rVV10 run on monoclinic HfTiSnPtSe8 (space group P2/m, monoclinic) (remark: doubtful: the cell and its end members may not have kept one structure) finished: formation energy referenced to the P2/m phases of Hf2SnPtSe8 and Ti2SnPtSe8 = -1.813 meV/atom